Within DFT-LDA, Hf2 S2 Se4 Ti1 (space group P3̄m1) (remark: doubtful: it includes the strain energy of another functional's geometry) is found to have an E_f of -1.3 eV per atom. Within DFT (PBEsol), Ge1 Mn2 Rh3 (space group P6₃/mmc) (remark: not the ground state) is found to have a B_0 of 180 GPa. HfPtGe (space group Pnma) (+1.5% biaxial strain in the (010) plane) was studied in r2SCAN+SOC, where its calculated energy gap equals 0.0 eV. Au1 Bi1 Li2 (space group Cmcm) was studied in hybrid DFT (HSE06) (remark: doubtful: it includes the strain energy of another functional's geometry), where its E_f equals -0.5 eV per atom. Within hybrid DFT (HSE06), TiW2Al2 (space group P4/mbm) is found to have a DOS near E_F (about ±0.2 eV) of 0.204 states/eV per atom, a modulus of rigidity (Hill average) of 128.6 GPa, a Young's modulus E in the Hill approximation of 317.5 GPa, a single-crystal elastic constant C11 of 345.6 GPa, a single-crystal elastic constant C12 of 123.4 GPa and a single-crystal elastic constant C13 of 126.2 GPa. Within hybrid DFT (HSE06), CuZnS2O8 (space group C2/m) (+1.5% biaxial strain in the (001) plane) is found to have a calculated energy gap of 3.1 eV. Bi1 Li1 Mn1 O1 (space group Pmma) was studied in DFT (r2SCAN), where its calculated energy gap equals 0.0 eV. Ca2 F1 O3 Sc1 (space group P4/nmm) was studied in GW (G0W0 from r2SCAN), where its calculated energy gap equals 5.4 eV. Within Stillinger-Weber (force field), Cd5Hg2S7 (space group R3m) is found to have a volume of 25 Å³/atom. Within rSCAN, Cd2 Mg3 Pt2 (space group R3̄m) is found to have a DOS near E_F (about ±0.2 eV) of 0.340 states/eV per atom. Within DFT (PBEsol), Cs2 F6 Fe1 (space group P3̄m1) (antiferromagnetic order between adjacent (101̄1) planes) is found to have a largest on-site spin moment of 3.240 μB and an energy difference E − E(FM start) of -44.99 meV per Fe atom. Within DFT (r2SCAN), In2AlBP4 (space group Amm2) is found to have a median of the optical transition energies of 4.574 eV. Within DFT (r2SCAN), Hg3 S2 Te2 Zn1 (space group P3m1) is found to have a volume of 29 Å³/atom. FeCoC (space group P2/m) (spins 90° spiral) was studied in DFT-LDA, where its largest on-site spin moment equals 0.881 μB and its ΔE vs. the FM-start solution equals 23.40 meV per Fe atom. Cr1 Ti2 (space group I4/mmm) ((001) biaxial strain, ε = +1.5%) was studied in SCAN, where its volume equals 15 Å³/atom. Within DFT (PBEsol), SrCrS2 (space group P4/nmm) is found to have an E_f of -1.2 eV per atom. Within hybrid DFT (HSE06), S6 Se1 Sn2 Ta2 Te1 (space group Cm) is found to have a calculated energy gap of 0.0 eV. Within hybrid DFT (HSE06), Cu3 Ni2 Ru1 (space group Pm) (remark: doubtful: it includes the strain energy of another functional's geometry) is found to have an E_f of 0.2 eV per atom. Cd3 Ru2 Y1 (space group P6/mmm) (P = 15 GPa) was studied in SevenNet-0 (machine-learned potential), where its volume equals 18 Å³/atom. Within DFT (PBEsol), BaSrHgSi (space group F-43m) is found to have a lowest optical-branch frequency at the BZ center (negative for an imaginary mode) of 62.87 cm-1. Cr6 In1 Si1 (space group Pm3̄) ((001) biaxial strain, ε = -2%) was studied in DFT (r2SCAN), where its DOS near E_F (about ±0.2 eV) equals 0.582 states/eV per atom, its E_strain equals 12.65 meV atom⁻¹ and its average in-plane stress (tensile positive) equals -8.760 GPa. A-type Y2O3 (space group P-3m1) (-3% uniaxial strain along [11-20], other dimensions held) was studied in DFT (PBEsol), where its conduction-band effective mass equals 0.77 m_0. Within optB86b-vdW, Ge2 Ti1 (space group Pnma) (fixed WGe₂ cell) (remark: doubtful: a control may not isolate what it is meant to, or may not be quite as described) is found to have a DOS near E_F (about ±0.4 eV) of 0.412 states/eV per atom. Cd1 S1 Se1 Sn1 (space group P2/m) was studied in DFT (r2SCAN) (remark: doubtful), where its absorption index k at 589 nm equals 2.347. Within LAK, Ag1 Al1 Cu1 Pt1 (space group F4̄3m) is found to have a volume of 15 Å³/atom. Within r2SCAN+rVV10+SOC, Ir1 La1 Sn2 (space group Cmcm) is found to have a DOS near E_F (about ±0.2 eV) of 0.442 states/eV per atom. Within AM05, Al1 O6 Sc2 V1 (space group R3) is found to have a magnetic moment per atom of 0.2 Bohr magnetons per atom. Within SevenNet-l3i5 (machine-learned potential), Cr1 Hf2 N4 Ti1 (space group Pmm2) is found to have an E_f of -1.4 eV per atom. Within DFT (PBEsol), SrPbW2S8 (space group I-4) is found to have an E_f of -0.7 eV per atom. Within MACE-MPA-0 (machine-learned potential), Al1 Mn5 Si2 (space group I4/mmm) is found to have a B_0 of 142 GPa. Within DFT (r2SCAN), Al7 Mg1 Sr2 (space group P4̄m2) is found to have a DOS near E_F (about ±0.2 eV) of 0.202 states/eV per atom. MnFe2Ni (space group P4/mmm) was studied in PBEsol+SOC (remark: doubtful), where its magnetic moment per atom equals 0.7 Bohr magnetons per atom.